Simulation summary

Q: What does HSE06 give for a tantalum-on-zirconium substitution neighboring a nitrogen-on-oxygen substitution in monoclinic zirconia (P21/c) (charge -1, spin 1/2, on the O site with 4 Zr at a mean 2.21 Å, about C1 symmetry, nucleus: Zr with 6 O at 2.08 to 2.29 Å and 1 N at 2.12 Å, 3.93 Å from the atom with the most spin) (remark: hardly checked against measurements for such a metal; the isotropic part is numerically unsure by about 3 MHz; the isotropic part lacks core polarization)?
A: The ⁹¹Zr isotropic hyperfine coupling constant is -3.31 MHz.